Simulation summary

According to r2SCAN, bismuth orthophosphate (I4$_{1}$/amd) has a density of 6.43 g/cm³, an energy above competing phases of 31 meV/atom and a cohesive energy of 4.90 eV/atom. When BiPO4 (P21/m) is measured, the density is 6.323 g/cm³.

According to LDA, BaLu$_{2}$O$_{4}$ (Fd$\bar{3}$m) has a density of 8.19 g/cm³.

According to r2SCAN, Ni$_{5}$CuGe$_{2}$ (P4/mmm) has a density of 9.31 g/cm³, an energy above competing phases of 28 meV/atom, a cohesive energy of 4.56 eV/atom and a states at Fermi level of 0.46 per eV per atom.

According to r²SCAN+U, Bi2CuFeO6 (R3) has a density of 8.70 g/cm³ and an energy above competing phases of 40 meV/atom.

According to PBEsol, RbNaZrF$_{6}$ (P3m1) has a density of 3.52 g/cm³.

At the r2SCAN level, GaSbF$_{8}$ (C2/m) shows a density of 4.31 g/cm³, an energy above competing phases of 75 meV/atom and a cohesive energy of 3.77 eV/atom.

At the BEEF-vdW level, LiLaP (P6$_{3}$/mmc) shows a density of 4.66 g/cm³ and a states at Fermi level of 0.48 per eV per atom.

At the r2SCAN level, CsLiWO4 (P31c) shows a density of 4.71 g/cm³, an energy above competing phases of 9 meV/atom and a cohesive energy of 5.48 eV/atom.